Simulation summary

At the HSEsol level, MnAl2Te4 [I-42m] (+1.8% shear strain between [001] and [100]) shows a largest spin moment on one atom of 4.431 μB.

At the MACE-MPA-0+D3(BJ) (machine-learned potential) level, tetragonal LiAgCl2 [P4/mmm, tetragonal] (remark: without LO-TO splitting) shows a top optical phonon of 213 cm-1.